Calculated properties

crystal & space group & method & energy separation between the two highest valence bands [eV] \\
\hline
InSiAs & Imm2, No. 44 & r²SCAN+rVV10 & 0.17 \\
α-AgGaO2 & R-3m & r²SCAN & 0.93 \\
Rb2BrF & P4/nmm & r²SCAN+rVV10 & 0.00 \\
Rb2PbI2F2 & I4/mmm & r²SCAN+rVV10 & 0.56 \\